Calculated properties

We ran optPBE-vdW on GaAl2As3 (space group I-4m2) (+1% uniaxial strain along [001]) and found that its volume is 24 Å³/atom.
When CuSnSb (space group Pmn21) is calculated with LDA, the volume is 22 Å³/atom.
When F4MgRbTl (space group I4mm, no. 107) is calculated with PBEsol, the electron effective mass is 0.63 m₀.
We ran DD-r2SCANH on Ba2BrInO3 (space group P4/nmm, no. 129) and found that its computed energy gap is 4.4 eV.
When HfS2Te2Zr (space group P-3m1, no. 164) is calculated with r2SCAN+rVV10, the ΔEf is -1.4 eV atom⁻¹.
When Cl4Cs2F2Se (space group I4/mmm, no. 139) (+2.25% uniaxial strain along [110]) is calculated with SG4, the computed smallest valence-to-conduction band gap at the same k-point is 2.913 eV.
When Ca2S2SeSn (space group C2, no. 5) is calculated with r2SCAN, the volumetric mass density is 3.815 g/cm3, the average nearest-neighbor distance is 2.866 Å, the unit cell dimension a is 7.128 Å, the lattice parameter b is 12.43 Å, the unit-cell edge length c is 7.129 Å and the β (conventional cell) is 109.5 degrees.
We ran r2SCAN+SOC on ZrTi2Ru3 (space group P4/mmm) and found that its ΔEf is -0.8 eV atom⁻¹.
When ordered In0.75Ga0.25Sb (space group P-4m2, no. 115) is calculated with r2SCAN, the ΔEf is -0.2 eV atom⁻¹.
We ran PBEsol on CaNi2P2 (space group I4/mmm, no. 139) and found that its N(E) within ~0.2 eV of EF is 0.430 states/eV per atom, its shear modulus (VRH average) is 81.92 GPa, its Young's modulus (Voigt–Reuss–Hill average) is 203.4 GPa, its C11 is 250.3 GPa, its C12 is 53.38 GPa and its C13 is 84.55 GPa.
When L21 Co2FeSn is calculated with PET-OMat-S (machine-learned potential), the min. optical phonon freq. at Γ (imag. as negative) is 173.4 1/cm.
We ran LDA on AsIn2 (space group P63/mmc, no. 194) and found that its computed energy gap is 0.0 eV.
When AlC2Hf4Ti (space group P-6m2, no. 187) is calculated with PBEsol, the volume is 16 Å³/atom.
We ran rMGGAC on Ir4NiSi2 (space group R-3m, no. 166) (+4.5% biaxial strain in the (0001) plane, other dimensions held) and found that its N(E) within ~0.2 eV of EF is 0.611 states/eV per atom.
When Ca3S8SnSr3 (space group R-3m, no. 166) (+3% uniaxial strain along [11-20]) is calculated with r2SCAN, the elastic strain energy is 5.173 meV per atom and the axial stress under uniaxial loading (tensile positive) is 2.079 GPa.
We ran PBEsol on As3BGaIn (space group Imm2, no. 44) and found that its volume is 21 Å³/atom.